corundum (alumina), manganese dopant on an aluminum site, charge +1, spin 3/2, about C3 symmetry, nucleus: Al with 6 O at 1.84 to 2.02 Å, 3.57 Å from the atom with the most spin, mean of 3 alike
functional: DD-PBE0 on HSE06 geometries
remark: the isotropic part lacks core polarization
²⁷Al Fermi contact coupling A_iso: 1.45 MHz
b(²⁷Al) = (A∥ − A_iso)/2: 0.54 MHz